Simulation summary

At the transition-state theory on r2SCAN+rVV10 level, the reaction O-SiMe3* + N2O → O-SiMe2(OMe)* + N2 (oxidant's insertion; following O-H* + SiMe3(NMe2) → O-SiMe3* + HNMe2; the grafted Si is bonded to one O of the surface) on α-cristobalite SiO2(101) with 4.9 single silanols per nm² (1.63 nm² cell) (remark: not checked against measurements) shows a log10 of the rate constant of crossing the barrier in s⁻¹ (from the adsorbed state, 300 °C) of -11.1 and a log10 of the rate constant of crossing the barrier in s⁻¹ (from the adsorbed state, 400 °C) of -7.6.
At the transition-state theory on HSE06-D3(BJ)//r2SCAN+rVV10 level, the reaction SiH4(g) → SiH3* + H* (dissociative adsorption) at the two atoms of one dimer (bare Si and bare Si) on clean Si(001)-2×1, strained by −3.0% in its plane (2.22 nm² cell) (remark: r2SCAN+rVV10 missed its lab check on barriers) shows a log10 of the rate constant of crossing the barrier in s⁻¹ (from the adsorbed state, 800 °C) of 10.4 and a log10 of the rate constant of crossing the barrier in s⁻¹ (from the adsorbed state, 1000 °C) of 10.7.
At the transition-state theory on ωB97M-V//r2SCAN+rVV10 level, the reaction C2H2(g) → C2H2* (addition to dangling bonds; one C atom bonds to each site) at the two atoms of one dimer (bare Ge and bare Ge) on otherwise H-terminated Si(001)-(2×1) (2.36 nm² cell) (remark: r2SCAN+rVV10 missed its lab check on barriers) shows a log10 of the rate constant of crossing the barrier in s⁻¹ (from the adsorbed state, 800 °C) of 9.8 and a log10 of the rate constant of crossing the barrier in s⁻¹ (from the adsorbed state, 1000 °C) of 10.1.